DFT results

[r²SCAN+rVV10] polar orthorhombic (Pca21) HfO2 with Sc on 12.5% of the cation sites and compensating vacancies on 3.12% of the O sites, coherent with the (001) plane of the polar phase at 0% biaxial strain, in its own most stable orientation, one SQS supercell (Hf28Sc4O62): effective coordination number of scandium = 6.1, average length of bonds to Sc = 2.126 Å, effective coordination number of hafnium = 6.6, average length of bonds to Hf = 2.125 Å, effective coordination number of oxygen = 3.4, average length of bonds to O = 2.125 Å